Simulation summary

According to DFT (LDA), BiCrO3 (P4mm) (remark: not the ground state; doubtful: it includes the strain energy of another functional's geometry) has an E_form of -1.6 eV atom⁻¹. At the DFT-PBEsol level, tantalum tungsten molybdenum phosphide (TaWMoP3) (R3, rhombohedral) shows an E_form of -0.7 eV atom⁻¹. At the revTPSS level, TaVCN (R3m, rhombohedral) (remark: doubtful: it includes the strain energy of another functional's geometry) shows an E_form of -0.8 eV atom⁻¹. According to SevenNet-0 (machine-learned potential), niobium tin telluride (NbSnTe4) (P3m1, trigonal) (remark: doubtful: it includes the strain energy of another functional's geometry) has an E_form of -0.3 eV atom⁻¹.